Calculated properties

Q: What does DFT (r2SCAN) give for SnIn<sub>3</sub>AgAu [No. 25] (at p = 4.5 GPa)?
A: The volume is 23 Å³/atom.

Q: What does PET-MAD-S 1.6 (machine-learned potential) give for Pd5ZnSe [P4/mmm]?
A: The volume is 16 Å³/atom.

Q: What does PET-OMAD-S (machine-learned potential) give for WV [No. 164] ((3,3) superlattice)?
A: The volume is 14 Å³/atom.

Task: estimate the optPBE-vdW result for RhSrSi [No. 129].
Answer: volume 24 Å³/atom